{"compound": "methyl-terminated amorphous SiO2 with residual OH (2.8 Si-CH3 and 1.4 OH per nm²), a model of SiOCH", "system": "RuO4 adsorbed on a full inhibitor layer of methanesulfonic acid (bound by MeSO3H + OH* → CH3SO3* + H2O; 0.7 per nm²), 1.45 nm² supercell", "method": "ωB97M-V//r2SCAN+rVV10", "remark": "not checked against measurements; one patch of a glass that a learned potential made; the slab may have a lower form", "non-dissociative adsorption energy (negative if bound) [eV]": -0.47}
{"compound": "hydroxylated (1-102) surface of α-Al2O3 at OH coverages of 4.1 nm⁻² (terminal) and 4.1 nm⁻² (bridging)", "system": "band of the bend of OH bonded to Al (5 modes per cell), cell area 1.2 nm²", "method": "DFT-PBEsol", "remark": "such values missed their lab check in r2SCAN+rVV10", "intensity-weighted band centre (harmonic) [cm-1]": 747}
{"compound": "amorphous phase of Si3N4", "system": "reaction Si-N + H2S → Si-SH + H-N of one molecule with one Si-N bond, lowest obtained in a survey of bonds of the same type", "method": "rev-vdW-DF2 on r2SCAN+rVV10 geometries", "remark": "barely checked against measurements; a learned potential made the glass; probably about 0.2 eV too low, to judge by coupled cluster on molecules; the molecule may have easier ways to react", "ETS (vs. free gas + empty glass) [eV]": 3.32}
{"compound": "clean Si(001)-2×1 with a single Ga atom immediately beneath the site", "system": "reaction PH3(g) → PH2* + H* (dissociative adsorption) at the two atoms of one dimer (bare Si and bare Si), 2.36 nm² surface cell", "method": "HSE06-D3(BJ)//r2SCAN+rVV10", "remark": "not checked against measurements; the adsorbed state is at another site", "binding energy before reaction (negative if bound) [eV]": -1.43}
{"compound": "wurtzite GaN", "space_group": "P6_3mc", "system": "Ga vacancy, total spin moment of 2 μB in the -1 charge state and 1 μB in the -2 charge state", "method": "DFT-r2SCAN", "remark": "such values missed their lab check", "Franck–Condon relaxation energy in charge state -1 after a vertical transition from charge state -2 [eV]": 0.33, "Huang–Rhys factor on the q = -1 potential energy surface, starting from the q = -2 structure": 7.2, "accepting-mode phonon energy ħΩ for charge state -1, along the -1/-2 configuration coordinate [meV]": 33, "Franck–Condon relaxation energy in charge state -2 after a vertical transition from charge state -1 [eV]": 0.34, "Huang–Rhys factor on the q = -2 potential energy surface, starting from the q = -1 structure": 6.9, "accepting-mode phonon energy ħΩ for charge state -2, along the -1/-2 configuration coordinate [meV]": 36}
{"compound": "adsorbed SiCl on the (110) surface of molybdenum", "system": "surface cell area 1.12 nm²", "method": "rev-vdW-DF2", "remark": "at best metastable in rev-vdW-DF2", "Ē_f per adsorbate (θ = 0.9 nm⁻², zero of energy: SiH4(g), HCl(g), H2(g)) [eV]": -2.44, "Ē_f per adsorbate (θ = 12.5 nm⁻², zero of energy: SiH4(g), HCl(g), H2(g)) [eV]": -1.53}
{"compound": "gaseous GaMe2(hfac)", "system": "name: (hexafluoroacetylacetonato)dimethylgallium", "method": "PBE0-D3(BJ)//ωB97X-D3(BJ)", "remark": "not checked against measurements", "vertical ionisation energy (VIE) [eV]": 9.29, "adiabatic ionisation potential (AIP) [eV]": 8.86, "vertical electron affinity (VEA) [eV]": 1.42, "EA_ad [eV]": 1.99, "anion VDE [eV]": 2.51}
{"compound": "a-HfO2 and a-SiO2 between two TiN(001) electrodes (+1.7 O/nm²)", "system": "N atom (bonded to 6 Ti at 2.11 to 2.16 Å; 4.2 Å into the electrode from the electrode's outer plane against the amorphous HfO2) in a stack", "method": "r2SCAN ΔSCF", "remark": "atoms' shifts narrowly missed their lab check; one small model of the interface", "binding energy of the nitrogen 1s core level from the Fermi energy, calibrated using one experimental line [eV]": 397.18, "N 1s core-level shift relative to the mean binding energy inside the electrode [eV]": 0.00}
{"compound": "gas-phase ion-pair formation e⁻ + n-C6H14 → nPr⁺ (rearranged) + nPr⁻ + e⁻", "system": "parent molecule: hexane", "method": "PBE0-D3(BJ)//ωB97X-D3(BJ)", "remark": "not checked against measurements", "thermochemical threshold at 0 K [eV]": 10.97}
{"compound": "CoCp2 adsorbed on hydroxylated monoclinic HfO2(-111), with 2.3 terminal OH and 2.3 bridging OH per nm²", "system": "coverage 0.76 × 10¹⁴ cm⁻², molecular state", "method": "rev-vdW-DF2//r2SCAN+rVV10", "remark": "not checked against measurements", "adsorption energy, defined as E(adsorbate/surface) − E(surface) − E(free adsorbate) [eV]": -0.80}
{"compound": "the aqueous cleavage of the Si-N bond of Si(OH)3-NH2 (a cluster model of silicon nitride) by OH⁻", "system": "3 further explicit waters, etchant at 1 mol/L, associative path", "method": "r2SCAN-D4/SMD//B3LYP-D4", "remark": "this method missed its lab check", "Gibbs free energy of the third intermediate (adduct) relative to the separated reactants at 25 °C [kJ/mol]": -13.4, "ΔG(isolated reactants → Si–N cleavage TS4) at 25 °C [kJ/mol]": -9.7, "Gibbs free energy change from the separated reactants to the product complex at 25 °C [kJ/mol]": -57.8}
{"compound": "4H-SiC", "system": "Sb–vacancy pair moving on the Si sublattice, path: the lowest for long-range travel, charge -2", "method": "DFT-r2SCAN", "remark": "a rival form or path lies close; the supercell may bias an open shell's anisotropy; not checked against measurements", "lowest eigenvalue of the saddle-point elastic dipole tensor relative to the orientation-averaged ground state (positive for lattice expansion) [eV]": -16.5, "intermediate principal component of the activation elastic dipole, saddle point minus orientation-averaged ground state (positive if it expands the crystal) [eV]": -4.2, "max. principal value of the migration dipole tensor, transition state minus orientational average of the ground state (> 0 for expansion) [eV]": 11.7}
{"compound": "clean TiN(100) surface", "system": "SiH3(NSi2H6) adsorbed, 1.16 nm² supercell", "method": "transition-state theory on r2SCAN+rVV10", "remark": "not checked against measurements", "Arrhenius activation energy of molecular desorption at 250 °C [eV]": 1.84, "log10 of the pre-exponential factor for molecular desorption in s⁻¹ at 250 °C": 20.7, "150 °C rate constant for desorption as the intact molecule, as log10(k/s⁻¹)": -1.2, "250 °C rate constant for desorption as the intact molecule, as log10(k/s⁻¹)": 3.0, "350 °C rate constant for desorption as the intact molecule, as log10(k/s⁻¹)": 5.8, "450 °C rate constant for desorption as the intact molecule, as log10(k/s⁻¹)": 7.8}
{"compound": "monoclinic InGaZnO4", "space_group": "P2/m", "system": "Ga-site Re, Ga and Zn ordered in rows, charge +3, spin 1/2, about Cs symmetry, nucleus: O with 1 Re at 1.81 Å and 2 Zn at 2.11 to 2.12 Å, 1.81 Å from the atom with the most spin", "method": "DD-PBE0 on HSE06 geometries", "¹⁷O isotropic hyperfine coupling constant [MHz]": -9.88, "uniaxial hyperfine constant b of the oxygen-17 nucleus (A∥ = a + 2b) [MHz]": -21.9, "e²qQ/h for ¹⁷O [MHz]": 6.19, "local spin population from Voronoi analysis [electrons]": 0.116}
{"compound": "cubic diamond (C)", "system": "substitutional Y, charge-neutral paramagnetic centers with 1 unpaired electron, N_def = 1×10^20 cm^-3", "method": "r2SCAN + T-matrix and Boltzmann transport", "remark": "this method missed its lab check; leaves out scattering by the defect's spin or reorientation; rough, as a distortion around the defect is nearly unstable", "avg. phonon-defect scattering rate (ΔIFC only, f = 4 THz) [ns⁻¹]": 84, "avg. phonon-defect scattering rate (ΔIFC only, f = 6 THz) [ns⁻¹]": 200, "avg. phonon-defect scattering rate (ΔIFC only, f = 8 THz) [ns⁻¹]": 230, "avg. phonon-defect scattering rate (ΔIFC only, f = 12 THz) [ns⁻¹]": 210, "avg. phonon-defect scattering rate (ΔIFC only, f = 16 THz) [ns⁻¹]": 180, "avg. phonon-defect scattering rate (ΔIFC only, f = 24 THz) [ns⁻¹]": 140}
{"compound": "the gas-phase ion-pair formation e⁻ + GaF2Br → GaFBr⁺ + F⁻ + e⁻", "method": "B2GP-PLYP-D3(BJ)//ωB97X-D3(BJ)", "remark": "not checked against measurements", "thermochemical threshold at 0 K [eV]": 10.16}